r2SCAN+rVV10 run on amorphous Al2O3 with 7.2 OH/nm², reaction [C6H6N]* + MoCl5 → Cl* + [C6H6N]MoCl4 at a full inhibitor layer of aniline (bound by aniline + OH* → C6H6N* + H2O; 4.5 per nm²), 1.11 nm² surface unit cell (remark: not checked against measurements; one patch of a glass that a learned potential made; the slab has a lower form) finished: net reaction energy with reactants and products at infinite separation = -0.49 eV
detailed balance with unit sticking on r2SCAN+rVV10//rev-vdW-DF2 run on TaCl3 on Al-terminated Al3Ta(110) (remark: the same calculation in rev-vdW-DF2 missed its lab check on binding energies) finished: log10 of the desorption rate constant in s⁻¹ at 200 °C = -23.9, log10 of the desorption rate constant in s⁻¹ at 300 °C = -16.8, log10 of the desorption rate constant in s⁻¹ at 400 °C = -11.9
LAK on r2SCAN geometries run on amorphous In-Zn mixed oxide with a molar In-to-Zn ratio of 1:2, In atom (bonded to 4 O; 3.75 Å from the defect) at interstitial H (charge -1; as H on metal; nearest metals Zn at 1.7 Å, Zn at 1.8 Å, In at 2.1 Å, Zn at 3.1 Å and Zn at 3.7 Å) (remark: such values missed their lab check, which had only other elements; a learned potential made the glass; usually not the lowest form at this charge) finished: nuclear quadrupole interaction constant C_Q(¹¹⁵In) = 237 MHz
r²SCAN run on 2H-molybdenum disulphide, complex formed by F incorporated on the S sublattice and H in an interstitial position (F_S–H_i), 2H polytype, experimental lattice constants, charge state 0 finished: net Bader charge of one molybdenum atom located 2.3 Å from the center of the defect, for the lower-valued of 2 kinds of site there = 1.18 e, average Bader charge of 2 Mo atoms 2.3 Å from the defect center (higher-valued of 2 types at that distance) = 1.37 e, Bader charge on a single S atom at 2.8 Å from the defect centre = -0.68 e, average net Bader charge of 2 sulfur atoms at a distance of 3.0 Å from the defect centre = -0.61 e, average net Bader charge of 2 sulfur atoms at a distance of 3.1 Å from the defect centre = -0.64 e, average net Bader charge of 2 sulfur atoms at a distance of 3.4 Å from the defect centre = -0.59 e
r²SCAN run on m-zirconium dioxide, complex formed by La incorporated on the Zr sublattice and H in an interstitial position (La_Zr–H_i), charge -2, C1 symmetry, local vibrational mode: the 3rd highest of 3 finished: harmonic vibrational wavenumber = 950 cm⁻¹, harmonic vibrational frequency (72-site supercell, single k-point) = 941 cm⁻¹, harmonic frequency ω with an O atom 2.32 Å away from the defect's H labeled as ¹⁸O instead of ¹⁶O = 947 cm⁻¹
r2SCAN on r2SCAN+rVV10 geometries run on amorphous SiO2 with 4.1 OH groups/nm², adsorbed product of the step OH* + CF3COOH → O2CCF3* + H2O, adsorbate coverage of 0.69 per nm² (remark: one small patch, and a learned potential made the glass; the surface is metastable, as it has a lower form; the product may have lower forms) finished: ΔE_vac (adsorbate-covered minus adsorbate-free surface) = 0.43 eV
GGA-PBEsol run on cobalt (space group P63/mmc), cleavage along a (0001) plane decorated with H interstitials, H in the uncleaved crystal, H areal density 6.37 nm⁻², i.e. 1 per 3 primitive 2D cells, uncharged cell, interlayer spacing 1.98 Å at the cut finished: QTAIM atomic charge q(H) = -0.26 e, d_min(H-Co) = 1.769 Å, local magnetic moment on H = 0.02 μB, sheet-normal dilatation = 0.05 Å
a collision-limit estimate on r2SCAN-D4//PBE0-D3(BJ) with Lindemann falloff run on gas-phase reaction SiI3N(C(CH3)(NCH(CH3)2))(CH(CH3)2) → SiI3N(C(CH3)(NCH(CH3)2))(CHCH3) + CH3 (remark: not checked against measurements) finished: upper bound on the rate constant as log10(k/s⁻¹), 300 °C, 100 Pa N2 = -5.9
r2SCAN+rVV10 run on a single Ag adatom on bare NiSi(010), in the setting Pnma, whose b is the shortest axis (remark: the thin slab distorts; the surface is metastable, as it has a lower form) finished: d_min(adatom–Si) at the lowest-energy adsorption site = 2.46 Å, height above the topmost atom of the clean surface at the most stable adsorption site = 1.16 Å, atoms-in-molecules (AIM) charge at the lowest-energy site = -0.06 e, magnitude of the adatom's Hirshfeld magnetic moment (spin only) at the lowest-energy site = 0.00 μB
transition-state theory on r2SCAN+rVV10 run on AlN(0001) with every outermost Al atom capped, 75% by NH2 and 25% by NH3, reaction NH2* + butanal → N=C4H8* + H2O, 1.00 nm² supercell, gas pressure 10 Pa (remark: this method missed its lab check on sticking probabilities; a higher saddle may lie on the way; a lower path may exist; a lower, reacted state exists; other bonds change too; the polar slab has an unscreened field; with estimated vibrations) finished: activation energy for reaction out of the adsorbed state from the Arrhenius equation at 250 °C = 1.98 eV, log10 A (s⁻¹), reaction from the adsorbed state, 250 °C = 10.7, log10 of the rate constant from the adsorbed state in s⁻¹ at 250 °C = -8.4, log10(k_rev/s⁻¹) at 250 °C = -2.8, log10 of the reactive sticking coefficient at 250 °C = -21.0
RPBE//r2SCAN+rVV10 run on Cu(111) with 4.6 F per nm² on its terrace, etch step *CuF + *F → CuF2(g) (the Cu is an adatom, and takes F from the terrace), 0.88 nm² cell (remark: not checked against measurements; the open-shell product is less sure) finished: effective activation energy Ea,eff (largest uphill climb from any state to a later one, desorption included) = 1.82 eV
r²SCAN run on purple plague (space group Fm-3m), (111) cleavage, C1 (fluorite) structure, split across an interplanar gap of 1.73 Å, exposing aluminum on each side finished: traction at a rigid opening displacement of 1.05 Å = 13.1 GPa, traction at a rigid opening displacement of 1.4 Å = 9.01 GPa, traction at a rigid opening displacement of 1.9 Å = 4.64 GPa, traction at a rigid opening displacement of 2.6 Å = 1.84 GPa, traction at a rigid opening displacement of 3.6 Å = 0.47 GPa